Simulation summary

Formula	Space group	Functional	Result
W3Ta4	I4/mmm	r²SCAN	ħω_p (intraband, unscreened) 6.91 eV; lowest of the three principal unscreened plasma energies 6.03 eV; opaque-surface solar absorptance α_sol 37 %; visible light transmittance of a 10 nm film 22 %; average interband contribution to Im(ε) in the 800–2500 nm range 22
ScPtSn	P-62m	r²SCAN	ħω_p (intraband, unscreened) 2.99 eV; lowest of the three principal unscreened plasma energies 0.97 eV; lowest plasmon energy 11.60 eV; opaque-surface solar absorptance α_sol 47 %; visible light transmittance of a 10 nm film 19 %; spectral extent of optical hyperbolicity 0.41 eV
AgPtMg2Ba	I4mm	r²SCAN	ħω_p (intraband, unscreened) 4.57 eV; lowest of the three principal unscreened plasma energies 4.45 eV; lowest plasmon energy 7.60 eV; LSPR quality factor −ε′/ε″ (λ = 633 nm) 1.2; opaque-surface solar absorptance α_sol 31 %; visible light transmittance of a 10 nm film 42 %
Ag3Pt5	C2/m	r²SCAN	ħω_p (intraband, unscreened) 4.98 eV; lowest of the three principal unscreened plasma energies 3.84 eV; lowest plasmon energy 23.85 eV; LSPR quality factor −ε′/ε″ (λ = 633 nm) 0.77; opaque-surface solar absorptance α_sol 28 %; visible light transmittance of a 10 nm film 25 %
Ga12NiHo4	Im-3m	r²SCAN	ħω_p (intraband, unscreened) 3.49 eV; lowest plasmon energy 14.55 eV; LSPR quality factor −ε′/ε″ (λ = 633 nm) 0.15; opaque-surface solar absorptance α_sol 32 %; visible light transmittance of a 10 nm film 13 %; average interband contribution to Im(ε) in the 800–2500 nm range 64
AuPtSc2	Pmc21	r²SCAN	ħω_p (intraband, unscreened) 3.40 eV; lowest of the three principal unscreened plasma energies 2.81 eV; lowest plasmon energy 11.96 eV; opaque-surface solar absorptance α_sol 44 %; visible light transmittance of a 10 nm film 32 %; spectral extent of optical hyperbolicity 0.00 eV
Ti8Ga2C3N3	P-3m1	r²SCAN	ħω_p (intraband, unscreened) 2.32 eV; lowest of the three principal unscreened plasma energies 1.62 eV; lowest plasmon energy 13.43 eV; LSPR quality factor −ε′/ε″ (λ = 633 nm) 0.15; opaque-surface solar absorptance α_sol 44 %; visible light transmittance of a 10 nm film 24 %
Hf4C3S	R-3m	r²SCAN	ħω_p (intraband, unscreened) 3.41 eV; lowest of the three principal unscreened plasma energies 1.87 eV; lowest plasmon energy 21.36 eV; LSPR quality factor −ε′/ε″ (λ = 633 nm) 0.08; opaque-surface solar absorptance α_sol 51 %; visible light transmittance of a 10 nm film 51 %
Al4PdBa2Si3	P-4m2	r²SCAN	ħω_p (intraband, unscreened) 3.27 eV; lowest of the three principal unscreened plasma energies 1.39 eV; lowest plasmon energy 12.62 eV; opaque-surface solar absorptance α_sol 43 %; visible light transmittance of a 10 nm film 26 %; spectral extent of optical hyperbolicity 0.00 eV
ZnIr2Ru	P4/mmm	r²SCAN	ħω_p (intraband, unscreened) 6.44 eV; lowest of the three principal unscreened plasma energies 5.44 eV; LSPR quality factor −ε′/ε″ (λ = 633 nm) 0.38; opaque-surface solar absorptance α_sol 28 %; visible light transmittance of a 10 nm film 14 %; spectral extent of optical hyperbolicity 0.00 eV
InRuLa	C2/m	r²SCAN	ħω_p (intraband, unscreened) 2.99 eV; lowest of the three principal unscreened plasma energies 2.77 eV; lowest plasmon energy 12.54 eV; LSPR quality factor −ε′/ε″ (λ = 633 nm) 0.08; opaque-surface solar absorptance α_sol 41 %; visible light transmittance of a 10 nm film 21 %
SnAuCa2	Fm-3m	r²SCAN	ħω_p (intraband, unscreened) 4.87 eV; lowest plasmon energy 11.23 eV; LSPR quality factor −ε′/ε″ (λ = 633 nm) 0.48; opaque-surface solar absorptance α_sol 40 %; visible light transmittance of a 10 nm film 34 %; average interband contribution to Im(ε) in the 800–2500 nm range 22
InMgTm	P-62m	r²SCAN	ħω_p (intraband, unscreened) 2.06 eV; lowest of the three principal unscreened plasma energies 1.76 eV; lowest plasmon energy 12.41 eV; LSPR quality factor −ε′/ε″ (λ = 633 nm) 0.19; opaque-surface solar absorptance α_sol 39 %; visible light transmittance of a 10 nm film 18 %
MgHf2In5	Pbam	r²SCAN	ħω_p (intraband, unscreened) 4.72 eV; lowest of the three principal unscreened plasma energies 4.32 eV; lowest plasmon energy 12.73 eV; opaque-surface solar absorptance α_sol 38 %; visible light transmittance of a 10 nm film 18 %; spectral extent of optical hyperbolicity 0.00 eV
Ga4Zn5	I4/mmm	r²SCAN	ħω_p (intraband, unscreened) 9.59 eV; lowest of the three principal unscreened plasma energies 9.04 eV; lowest plasmon energy 13.05 eV; LSPR quality factor −ε′/ε″ (λ = 633 nm) 1.5; opaque-surface solar absorptance α_sol 13 %; visible light transmittance of a 10 nm film 10 %
PdAgTe	F-43m	r²SCAN	ħω_p (intraband, unscreened) 5.29 eV; lowest plasmon energy 1.88 eV; width of the transparent window on the high-energy side of the plasmon 0.00 eV; opaque-surface solar absorptance α_sol 47 %; visible light transmittance of a 10 nm film 63 %; average interband contribution to Im(ε) in the 800–2500 nm range 12
ThCr2Si2-type Co2SrSi2	-	r²SCAN	ħω_p (intraband, unscreened) 3.69 eV; lowest of the three principal unscreened plasma energies 3.35 eV; lowest plasmon energy 15.49 eV; opaque-surface solar absorptance α_sol 51 %; visible light transmittance of a 10 nm film 34 %; spectral extent of optical hyperbolicity 0.00 eV
Al3Zn4	C2/m	r²SCAN	ħω_p (intraband, unscreened) 8.16 eV; lowest of the three principal unscreened plasma energies 7.46 eV; lowest plasmon energy 13.85 eV; LSPR quality factor −ε′/ε″ (λ = 633 nm) 1.1; opaque-surface solar absorptance α_sol 16 %; visible light transmittance of a 10 nm film 8 %
AlTiFe2	P4/mmm	r²SCAN	ħω_p (intraband, unscreened) 4.41 eV; lowest of the three principal unscreened plasma energies 3.85 eV; lowest plasmon energy 17.86 eV; opaque-surface solar absorptance α_sol 45 %; visible light transmittance of a 10 nm film 23 %; spectral extent of optical hyperbolicity 0.00 eV
ordered ScIn0.2Al0.8	P4/mmm	r²SCAN	ħω_p (intraband, unscreened) 3.01 eV; lowest of the three principal unscreened plasma energies 2.16 eV; lowest plasmon energy 14.07 eV; LSPR quality factor −ε′/ε″ (λ = 633 nm) 0.10; opaque-surface solar absorptance α_sol 43 %; visible light transmittance of a 10 nm film 19 %
RhGe4P4	P1	r²SCAN	ħω_p (intraband, unscreened) 3.10 eV; lowest of the three principal unscreened plasma energies 2.63 eV; lowest plasmon energy 18.77 eV; opaque-surface solar absorptance α_sol 60 %; visible light transmittance of a 10 nm film 34 %; spectral extent of optical hyperbolicity 0.00 eV
BiSc6Sb3As2	C2/m	r²SCAN	ħω_p (intraband, unscreened) 2.56 eV; lowest of the three principal unscreened plasma energies 2.50 eV; lowest plasmon energy 16.07 eV; opaque-surface solar absorptance α_sol 56 %; visible light transmittance of a 10 nm film 31 %; spectral extent of optical hyperbolicity 0.00 eV
TiTa14Nb	Cmmm	r²SCAN	ħω_p (intraband, unscreened) 6.43 eV; lowest of the three principal unscreened plasma energies 5.97 eV; lowest plasmon energy 21.51 eV; LSPR quality factor −ε′/ε″ (λ = 633 nm) 0.74; opaque-surface solar absorptance α_sol 32 %; visible light transmittance of a 10 nm film 45 %
PtNiZrSc	F-43m	r²SCAN	ħω_p (intraband, unscreened) 5.08 eV; lowest plasmon energy 12.79 eV; LSPR quality factor −ε′/ε″ (λ = 633 nm) 0.22; opaque-surface solar absorptance α_sol 41 %; visible light transmittance of a 10 nm film 42 %; average interband contribution to Im(ε) in the 800–2500 nm range 25